crystal & space group & system & functional & energy relative to the P-62m order with 67% unlike pairs [meV/atom] \\
\hline
Ca3Ag3AsP2 & P-62m & P-62m order with 44% unlike pairs & PET-OMat-S (machine-learned potential) & 4.492 \\